Calculated properties

compound & symmetry & case & lab value & functional & remark & result \\
\hline
triclinic C16H4F6P2Te2 & P-1, #2 & - & - & HSE06+D3 & - & computed band gap 1.71 eV \\
RuTeCl & P-1 & P-1 order with 62% unlike pairs & - & rev-vdW-DF2 & - & volume 23.0 Å³ per atom \\
monoclinic HfZr2CrN4 & C2, #5 & - & - & HSE06 & - & density of states within about 0.4 eV of the Fermi level 0.239 states/eV per atom; spin polarisation near the Fermi level -1.07 %; largest spin moment on one atom 2.905 μB \\
hexagonal TiVIr6 & P-6m2, #187 & pressure: 10 GPa & - & HSEsol & - & volume 13.2 Å³ per atom \\
orthorhombic CoFe & Pnma, #62 & in the CoRh lattice & unstrained CoFe (CsCl type (B2), Pm-3m): saturation moment per atom 2.35 μB (atomically ordered) & r2SCAN & - & magnetic moment 2.37 μB per atom \\
C8H6I4 & P-1 & - & - & r2SCAN+D3(BJ) & doubtful & electron effective mass 5.11 electron masses \\
NpO2 & Fm-3m & - & bulk modulus 200 GPa & rVV10+U & doubtful & bulk modulus 199 GPa \\
tetragonal PtPdAgGa & P4mm, #99 & - & - & PET-OMAD-S (machine-learned potential) & - & volume 15.0 Å³ per atom \\
triclinic C9H6AuClN3PS3 & P-1, #2 & pressure: 4 GPa & - & HISS & - & computed band gap 4.00 eV \\
hexagonal Mg2Y2O5 & P6_3/mmc, #194 & - & - & HSE06 & doubtful: it includes the strain energy of another functional's geometry & formation energy -3.15 eV per atom \\
monoclinic VSn2Se6 & C2/m, #12 & - & - & rev-vdW-DF2 & - & magnetic moment 0.08 μB per atom \\
cubic Co7Al & Fm-3m, #225 & under biaxial strain of +1.6% in the (001) plane & - & PBEsol+DMFT & - & largest lasting moment of a d shell in the paramagnet 0.769 μB; largest instantaneous moment of a d shell 1.655 μB; mass enhancement of the quasiparticles 2.121 \\
hexagonal Mg4Nb2O9 & P6_3/m, #176 & - & - & SevenNet-l3i5 (machine-learned potential) & - & lowest optical phonon at the zone centre (negative if imaginary) -131.4 cm⁻¹ \\
monoclinic Si3Ge4 & C2/m, #12 & pressure: 4 GPa & - & r2SCAN & - & computed smallest direct gap 1.161 eV \\
KVN2 & Fd-3m & - & - & HSE06 & - & computed smallest direct gap 1.314 eV \\
NaLu2NbO6 & R3 & R3 order with 75% unlike pairs & - & MACE-MPA-0 (machine-learned potential) & - & energy relative to the R3 order with 100% unlike pairs -3.373 meV/atom \\
monoclinic Sn2H2Cl4 & P2_1/c, #14 & - & - & HSE06 & doubtful: it includes the strain energy of another functional's geometry & formation energy -0.56 eV per atom \\
CH6N3O4Re & P-1 & at 2 GPa & - & r2SCAN+D3(BJ) & - & onset of strong absorption (10 per μm) 4.522 eV; reflectance at 589 nm 11.00 %; refractive index at 589 nm 1.992; extinction coefficient at 589 nm 0.000; refractive index at 193 nm 2.076; extinction coefficient at 193 nm 0.570 \\
Ti2VMoS8 & Pmm2 & - & - & SCAN & - & reflectance at 589 nm 35.77 %; refractive index at 589 nm 3.639; refractive index at 193 nm 1.373; extinction coefficient at 193 nm 2.044 \\
trigonal silicon diselenide & P-3m1, #164 & - & - & BEEF-vdW & doubtful: it relaxed to a cell whose proportions differ from the given one's by over 8% & energy relative to the C2221 structure 2.82 meV/atom \\
monoclinic V3Co7 & C2/m, #12 & - & - & r2SCAN & - & density of states within about 0.2 eV of the Fermi level 0.870 states/eV per atom \\
tetragonal Y2Cu4As5 & I4/mmm, #139 & - & - & r2SCAN & - & density of states within about 0.4 eV of the Fermi level 0.299 states/eV per atom \\
triclinic C46H26Br6N8O12 & P-1, #2 & pressure: 3 GPa & - & rVV10 & without LO-TO splitting & highest zone-center phonon 3241 cm⁻¹ \\
tetragonal MgZnSiAl2 & I4mm, #107 & - & - & TASK & - & reflectance at 589 nm 36.14 %; refractive index at 589 nm 3.649; extinction coefficient at 589 nm 1.115; extinction coefficient at 193 nm 2.490 \\
orthorhombic Co2Te & Cmcm, #63 & - & - & rVV10 & - & volume 18.2 Å³ per atom \\
monoclinic HfTi2PdNi3As4 & Pm, #6 & - & - & MS-B86bl & - & computed band gap 0.00 eV \\
ZrTiFe2Ir2Ga2 & I-4 & - & - & MS-B86bl & doubtful: it includes the strain energy of another functional's geometry & energy relative to the P-4m2 order with 100% unlike pairs 127.1 meV/atom \\
trigonal B4NP2As & P3m1, #156 & pressure: 7.5 GPa & - & r2SCAN & doubtful: the gap is so narrow that the bands may be crossed or inverted & computed smallest direct gap 0.023 eV \\
orthorhombic Nb3InN & Cmcm, #63 & - & - & PBEsol & - & volume 15.7 Å³ per atom \\
Hf3Pd2Al3 & P-62m & -1% uniaxial strain along [1-100] & - & HSE06 & - & volume 18.3 Å³ per atom \\
orthorhombic Cd3Mg2Se4Te & Imm2, #44 & - & - & PBEsol & - & volume 28.4 Å³ per atom \\
Mg3Cd2ZnSe6 & P3m1 & - & - & PBEsol & - & elastic constant C13 36.38 GPa; elastic constant C33 82.91 GPa; elastic constant C44 13.93 GPa; Poisson's ratio (Hill average) 0.359; longitudinal speed of sound in a polycrystal 4.045 km/s; transverse speed of sound in a polycrystal 1.898 km/s \\